With HSE12, we obtain for the (100) surface of B2 C2 Ca1 in I4/mcm (8.0 Å thick layer) an electron affinity (EA) of 3.00 eV.
With r2SCAN meta-GGA, we obtain for the (010) surface of LiLa2NbO6 in P21/c (5.8 Å film) an electron affinity (EA) of 1.48 eV.
With TPSS, we obtain for a neutral Se vacancy (3-fold site) in a sheet of Mg2Al2S2Se3 (36-atom cell) an electron affinity (EA) of 4.37 eV.
Calculations on the (001) surface of O5 Sc2 Ti1 in Cmcm (20.0 Å thick layer) with vdW-DF3-opt1 yield an electron affinity (EA) of 4.18 eV.
With HSEsol, we obtain for the (010) surface of In1 N6 Sc2 Y3 in Cmmm (14.2 Å thick layer) an electron affinity (EA) of 2.68 eV.
With sX-LDA, we obtain for the (010) surface of Al2 Te3 in Cc (6.3 Å thick layer) an electron affinity (EA) of 4.30 eV.
Calculations on the (100) surface of Hg1 Na1 P1 S4 in I-4 (9.5 Å thick layer) with DFT (PBEsol) (remark: doubtful: the cells may differ in a second way, such as a distortion that only some of them made, so their differences needn't come from the stated change) yield an electron affinity (EA) of 3.31 eV.
With TASK, we obtain for the (100) surface of As2 Ba1 Mg2 in I4/mmm (4.3 Å thick layer) an electron affinity (EA) of 0.99 eV.
Calculations on the (010) surface of H1 O1 Se1 Y1 in P2_1/m (11.8 Å thick layer) with HISS yield an electron affinity (EA) of 1.92 eV.
Calculations on the (11-20) surface of Cu1 La1 S2 in P3m1 (12.1 Å thick layer) with PBEsol+D3(BJ) yield an electron affinity (EA) of 2.54 eV.
With TASK, we obtain for an ultrathin sheet of ordered Mg0.5Cd0.5I2 in P2/m (number of layers: 1) an electron affinity (EA) of 3.29 eV.
Calculations on the (010) surface of Pb1 S2 Sn1 in Pmmn (5.8 Å thick layer) with WC yield an electron affinity (EA) of 3.06 eV.
With vdW-DF2, we obtain for the (110) surface of Au1 I6 Tl1 in C2/m (12.9 Å thick layer) an electron affinity (EA) of 5.17 eV.
With HSE06 hybrid DFT, we obtain for the (010) surface of As4 Ca5 P4 in C2/m (6.0 Å thick layer) an electron affinity (EA) of 1.94 eV.
Calculations on the (010) surface of Hf2N2O in P21/m (5.1 Å film) with r2SCAN meta-GGA yield an electron affinity (EA) of 2.46 eV.
With r2SCAN meta-GGA, we obtain for the (100) surface of CsGaH4 in Pnma (9.9 Å film) an electron affinity (EA) of 1.11 eV.
With HSE06 hybrid DFT, we obtain for the (001) surface of Ca2 Cd1 O3 in Immm (20.0 Å thick layer) an electron affinity (EA) of 1.46 eV.
Calculations on the (010) surface of I1 K1 O3 in P2_1/m (9.6 Å thick layer) with HSE06@PBE yield an electron affinity (EA) of 2.67 eV.
With HSE06 hybrid DFT, we obtain for the (11-20) surface of ordered Mg0.4Hg0.2Zn0.4Se in R3m (6.2 Å thick layer) an electron affinity (EA) of 3.60 eV.
With HSE06 hybrid DFT, we obtain for the (010) surface of wurtzite-derived CdGeN2 (10.3 Å thick layer) an electron affinity (EA) of 4.19 eV.
Calculations on a neutral S vacancy defect (site 2 of 4) in a sheet of P1 S4 Sc1 (36-atom host supercell) with r2SCAN+D3(BJ)-ATM (remark: doubtful) yield an electron affinity (EA) of 4.51 eV.
With r2SCAN+rVV10, we obtain for an ultrathin sheet of In1 Sc1 Te3 in Cmc2_1 (2L) an electron affinity (EA) of 4.62 eV.
With DFT (PBEsol), we obtain for the (010) surface of Ba1 S2 in C2/c (7.0 Å thick layer) an electron affinity (EA) of 2.22 eV.
Calculations on the (010) surface of Cr2 O3 in Immm (5.8 Å thick layer) with r2SCAN meta-GGA (remark: not the ground state) yield an electron affinity (EA) of 3.96 eV. In experiments on Cr2 O3 (R-3c), the electron affinity is 3.93 eV.
With DFT (PBEsol), we obtain for the (100) surface of ordered GaAs0.5Sb0.5 in Pmn2_1 (10.4 Å thick layer) an electron affinity (EA) of 4.14 eV.
Calculations on the (11-20) surface of Al1 Cu1 Se2 in R3m (7.9 Å thick layer) with r2SCAN+rVV10 yield an electron affinity (EA) of 3.99 eV.
With r2SCAN meta-GGA, we obtain for the (100) surface of Pb4 S5 Sn1 in C2/m (12.0 Å thick layer) an electron affinity (EA) of 3.60 eV.
Calculations on the (010) surface of Ag1 Ba1 Bi1 Te3 in P2_1/m (9.0 Å thick layer) with r2SCAN meta-GGA yield an electron affinity (EA) of 3.51 eV.
With HSE06 hybrid DFT, we obtain for the (11-20) surface of Mg2 P2 Sr1 in P-3m1 (10.7 Å thick layer) an electron affinity (EA) of 2.60 eV.
Calculations on the (010) surface of ordered Ga0.5Al0.5As0.25Sb0.75 in Cm (8.5 Å thick layer) with DFT (PBEsol) yield an electron affinity (EA) of 4.14 eV.
Calculations on an ultrathin sheet of B1 O3 Sb1 in P-1 (2L) with DFT-LDA yield an electron affinity (EA) of 3.04 eV.
With r2SCAN+rVV10, we obtain for the (11-20) surface of BeZnTe2 in P3m1 (4.1 Å film) an electron affinity (EA) of 2.82 eV.